Calculations on Au₅Co₁₅N₄ [P3̄m1, No. 164] with r2SCAN yield a bulk modulus of 197 GPa.
Calculations on Al₂BeC₂ [P4̄m2, No. 115] with r2SCAN yield a bulk modulus of 169 GPa.
Calculations on AgBa₄F₄LiNa₂Te₄ [P222, No. 16] with r2SCAN yield a bulk modulus of 38 GPa.
Calculations on LiMg₃O₁₆SiTi₇ [P1, No. 1] with r2SCAN+U yield a bulk modulus of 154 GPa.